Simulation summary

Crystal & Space group & Case & Method & Remark & Result \\
\hline
bare monoclinic HfO2(001) & - & F atom (bonded to 2 Hf of the surface; F-surface Hf 2.11 to 2.12 Å) of reacted hexafluorobutadiene (split into C4F4 (on Hf and O) and 2 × F (on Hf)), coverage 0.95 per nm² & r²SCAN ΔSCF on r²SCAN+rVV10 geometries & not checked against measurements; the surface is metastable, as it has a lower form; other products may be lower & F 1s CLS relative to the F atom bonded to C in gas-phase C4F6, d(F–C) 1.35 Å -2.98 eV; initial-state part of the F 1s shift (relative to F bonded to C in gaseous C4F6, F-C 1.35 Å) -1.12 eV; final-state (screening) part of the F 1s shift (relative to F bonded to C in gaseous C4F6, F-C 1.35 Å) -1.86 eV \\
beta-Si3N4 & P6_3/m & pair made of aluminum on the silicon site and oxygen on the nitrogen site, 3-fold Si-coordinated N site, mean distance 1.73 Å, total magnetic moment 1 μB for q = -1 and 0 μB for q = -2 & r²SCAN & one charge is never the lowest (negative U); the pair isn't bound at some charges; this method missed its lab check & (2-/1-) double acceptor level above the valence band 3.60 eV; (2-/1-) double acceptor level below the conduction band 1.39 eV \\
reaction [Al(CH3)2Cl]2(g) + 1/3 [CuI]3(g) → Cu(s) + Al(CH3)2I(g) + Al(CH3)Cl2(g) + CH3(g) & - & - & CCSD(T) with measured sublimation enthalpies & - & ΔHr at 298 K 2.57 eV \\
SiHI2 adsorbed on Si-terminated tetragonal WSi2(112) precovered with 4.8 CH3 per nm² & - & 1.24 nm² cell & optB88-vdW//rev-vdW-DF2 & the same calculation in rev-vdW-DF2 missed its lab check on clean surfaces; the surface itself rearranges; the layer rearranges into a higher form than its reference, and a lower one may exist & formation energy referenced to gas-phase HI, SiH4 and H2 -1.67 eV \\
amorphous 2:3:1 indium-gallium-zinc oxide & - & O atom (bonded to 1 In and 3 Ga; to 1 In and 2 Ga without the defect; 3.44 Å from the defect) at interstitial H (charge -1; as a hydroxyl; nearest metals Zn at 2.3 Å, Zn at 2.4 Å, In at 2.6 Å, Ga at 2.6 Å and Ga at 2.7 Å) & LAK on r²SCAN geometries & such values missed their lab check; a learned potential made the glass; metals trap two of the electrons, and in HSE06 such forms are almost never as stable as charge +1; includes a lasting rearrangement of the glass & ¹⁷O quadrupolar coupling constant C_Q -1.92 MHz \\
zincblende GaAs & - & pair made of arsenic on the gallium site and tellurium on the arsenic site, charge +1, atom: Te with 3 Ga at 2.64 Å, part of the defect & HSE06 ΔSCF on r²SCAN geometries & such values missed their lab check, which had only other elements; one k-point can split like atoms by about 0.3 eV & Te 3d XPS chemical shift vs. Te on the As site (q = +1) -0.54 eV \\
a-SiO2 terminated by OH at an areal density of 4.1 nm⁻² & - & gain peak (mostly the rock of CH3 bonded to N) in the infrared difference spectrum (after less before, reacting groups only, field normal to the surface, 20 cm-1 line width) of the step O-H* + SiMe2(NMe2)2 → O-SiMe(NMe2)2* + CH4, cell covering 1.5 square nanometres & r²SCAN+rVV10 & not checked against measurements; one small patch, and a learned potential made the glass; the product may have lower forms & height-matched single-line IR intensity gained per simulation cell 32 km/mol \\
B out-diffusion at the Ni-terminated (100) face of δ-Ni2Si & - & axis setting b < a < c, 1.9 B atoms nm⁻², from the most stable site in the 2.15–4.3 Å depth window to that in the 0–2.15 Å window & rev-vdW-DF2 + harmonic transition-state theory & not checked against measurements; a host atom moved far off its site; metastable, as a structure with a displaced host atom lies lower; a whole plane shifted sideways, so it may depend on the slab's size & log₁₀[k(200 °C)/s⁻¹] 7.0; log₁₀[k(300 °C)/s⁻¹] 8.0; log₁₀[k(400 °C)/s⁻¹] 8.7 \\
cubic intermetallic RuAl & Pm-3m & vacancy-assisted germanium migration, starting from Ge_Ru + V_Ru, lowest-energy pair with Ge moved to the Al site & PBEsol on r²SCAN geometries & the same calculation in r2SCAN missed its lab check; an upper bound & Q at fixed vacancy concentration 1.79 eV \\
P63mc GaN containing 2.7×10²¹ cm⁻³ of Hf_Ga substitutional defects (6.25% of Ga sites) & - & periodic charge-neutral doping, pristine r2SCAN lattice constants, SOC not included & r²SCAN & not checked against measurements & VBM shift upon doping, with host-core alignment -0.120 eV; unfolded spectral weight of the valence band maximum 82 %; hafnium character of the valence band edge 0.5 %; ΔEC on doping (host-core aligned) -0.066 eV; Bloch spectral weight of the CB edge 97 %; Hf contribution to the conduction band minimum 1.2 % \\
AbA–BcB–AbA–CaC–AbA–BcB-stacked 6-layer WS2 slab & - & sites labeled bottom to top, uppercase for anions and lowercase for cations & rev-vdW-DF2 & not checked against measurements & separation of the closest atomic planes of layers 1 and 2 (numbered bottom to top) 3.051 Å; separation of the closest atomic planes of layers 2 and 3 (numbered bottom to top) 3.051 Å; separation of the closest atomic planes of layers 3 and 4 (numbered bottom to top) 3.051 Å; separation of the closest atomic planes of layers 4 and 5 (numbered bottom to top) 3.051 Å; separation of the closest atomic planes of layers 5 and 6 (numbered bottom to top) 3.052 Å \\
gaseous COBr & - & name: bromooxocarbon & binary-encounter-Bethe (BEB) theory on G0W0 levels//ωB97X-D3(BJ) & not checked against measurements & total electron-impact ionization cross section at 100 eV 6.91 Å²; total electron-impact ionization cross section at 200 eV 5.48 Å²; total electron-impact ionization cross section at 500 eV 3.23 Å²; total electron-impact ionization cross section at 1000 eV 1.96 Å² \\
amorphous 1:4:1 indium-gallium-zinc oxide & - & H atom (neighbours Ga at 1.57 Å (which has 4 O); nearest O at 2.48 and 2.48 Å) at an O vacancy with one H 2.3 Å away (charge 0; as H on metal; the missing O was bonded to 1 In and 2 Ga; the metals nearest to the vacant site are Ga at 1.7 Å, Ga at 2.0 Å, In at 2.2 Å, Zn at 3.1 Å and Ga at 3.2 Å) & LAK on r²SCAN geometries & a learned potential made the glass; this form is never the stable one in HSE06 & s-channel spin population in the atom's projector augmented-wave sphere 0.032 electrons \\
amorphous In-Zn mixed oxide with a molar In-to-Zn ratio of 1:1 & - & O atom (bonded to 3 In and 1 Zn; to 3 In without the defect; 3.61 Å from the defect) at interstitial H (charge -1; as a hydroxyl; nearest metals Zn at 2.6 Å, Zn at 2.6 Å, In at 2.7 Å, In at 2.7 Å and Zn at 3.0 Å) & r²SCAN & such values missed their lab check; a learned potential made the glass; it may ionize in a larger cell; metals trap two of the electrons, and in HSE06 such forms are almost never as stable as charge +1; includes a lasting rearrangement of the glass & ¹⁷O quadrupolar coupling constant C_Q 5.22 MHz; electric field gradient asymmetry parameter 0.68 \\
(111) surface of germanium with every outermost atom terminated by a single hydrogen atom & - & etch step (*Ge)GeF3 + H2O(g) → *GeH + GeF3(OH)(g) (H2O breaking the last Ge-Ge back bond), computational cell spanning 1.25 nm² in the surface plane & transition-state theory on RPBE//r²SCAN+rVV10 & r2SCAN+rVV10 missed its lab check on barriers & log10 of the reaction rate per free site in s⁻¹ from the gas phase at 1 Torr and 25 °C -33.6; log10 of the reaction rate per free site in s⁻¹ from the gas phase at 1 Torr and 250 °C -18.2; log10 of the reaction rate per free site in s⁻¹ from the gas phase at 1 Torr and 600 °C -9.8 \\
Cd–S bond scission in Cd(OH)(H2O)2-SH, a molecular model of CdS, via acidic hydrolysis with H3O⁺ in water & - & 3 more waters included explicitly, 1 mol dm⁻³ etchant, proceeds by hydrolysis & ωB97M-V/SMD//B3LYP-D4 & this method missed its lab check; the change with temperature is unreliable; the metal has fewer neighbors than in many solids, so may react far more easily than its film; the metal may hold too few waters; ωB97M-V's barriers on metals are below measured ones & Gibbs free energy barrier at 80 °C (largest rise from the reactants or any preceding minimum) 53.6 kJ/mol; log10 of the Eyring rate constant per bond (s⁻¹) at 80 °C and 1 M etchant 4.9; Gibbs free energy barrier at 160 °C (largest rise from the reactants or any preceding minimum) 54.2 kJ/mol; log10 of the Eyring rate constant per bond (s⁻¹) at 160 °C and 1 M etchant 6.4 \\